Simulation summary

Sn3Ge3Se2STe3 in Cm was studied in DFT (PBEsol), where its transverse speed of sound in a polycrystal equals 2.167 km/s and its elastic Debye temperature equals 241.2 K.